Computed values

Compound	Symmetry	System	Functional	Remark	Result
Ti3Ta2NbC6	P3m1	-	GGA-PBEsol	-	density of states within about 0.4 eV of the Fermi energy 0.290 states/eV per atom
NaLaHfSnO6	#216	-	GGA-PBE	doubtful	reciprocal of the direction-averaged inverse hole effective mass 1.458 m_e
HfTiN	#65	+1.2% [001] uniaxial strain	GGA-PBE	-	density of states within about 0.2 eV of the Fermi energy 0.473 states/eV per atom; energy relative to the unstrained structure 2.261 meV atom⁻¹; uniaxial stress (+ tensile, − compressive) 4.054 GPa
ThNi2Ge2	#129	-	r²SCAN	-	heat of formation -0.74 eV per atom